Simulation summary

Within HSE06, a sheet of MoS2 (+2% uniaxial strain along a shortest lattice vector, other dimensions held) is found to have an electron affinity of 4.4 eV.